DFT results

crystal; space group; system; functional; remark; result
Au4Ag2Cd3; C2/m; -; HSE; -; density of states within about 0.4 eV of the Fermi energy 0.246 states/eV per atom
La5CSe4; I4; sulfur dopant on a selenium site, substitution level 1/12; GGA-PBEsol; -; density of states within about 0.4 eV of the Fermi energy 0.459 states/eV per atom
MnRuRh2Ga2; Cm; -; r²SCAN; -; "density of states within about 0.4 eV of the Fermi energy 0.466 states/eV per atom; spin polarization near the Fermi level 43.41 %; largest single-site spin moment (m_max) 3.827 Bohr magnetons; energy of mixing ΔE_mix (reference states: MnRh3Ga2 and MnRu3Ga2, both in space group Cmmm) 6.602 meV atom⁻¹"
NbMoSe3Te; P-3m1; Bi substituting for Se (site 3 of 3), 1 in 18; HSE; -; density of states within about 0.4 eV of the Fermi energy 0.474 states/eV per atom
Pd20Te7; R-3; Br substituting for Te (12-fold site), 1 in 14; r²SCAN; -; density of states within about 0.4 eV of the Fermi energy 0.445 states/eV per atom
Co4Pt5Ni; P4/mmm; -; r²SCAN; -; "density of states within about 0.4 eV of the Fermi energy 0.887 states/eV per atom; spin polarization near the Fermi level -63.50 %; largest single-site spin moment (m_max) 2.182 Bohr magnetons"
CaY3Ag4; P4/mmm; neutral Ca vacancy, 32-atom cell; HSE; -; density of states within about 0.4 eV of the Fermi energy 0.636 states/eV per atom
Hf2VZn; P4/mmm; neutral Zn-on-Hf antisite, 32-atom cell; GGA-PBEsol; doubtful; "density of states within about 0.4 eV of the Fermi energy 1.139 states/eV per atom; spin polarization near the Fermi level -1.10 %; net spin magnetic moment per cell 0.692 Bohr magnetons; largest single-site spin moment (m_max) 0.826 Bohr magnetons"